Computed values

According to transition-state theory on r2SCAN+rVV10, the reaction O-H* + HfCl4 → O-HfCl3* + HCl at a full inhibitor layer of trimethoxy(phenyl)silane (bound by SiPh(OMe)3 + H* → SiC8H11O2* + CH4O; 2.1 per nm²), less one molecule per cell, on amorphous SiO2 with 4.1 OH per nm² (1.45 nm² cell, gas at 10 Pa) (remark: not checked against measurements; one patch of a glass that a learned potential made; the reference layer relaxed to a lower form; the slab has a lower form; with estimated vibrations) has a log10 of the net rate per site in s⁻¹, ignoring competing reactions (150 °C) of 4.2, a log10 of the net rate per site in s⁻¹, ignoring competing reactions (250 °C) of 4.1 and a log10 of the net rate per site in s⁻¹, ignoring competing reactions (350 °C) of 4.1.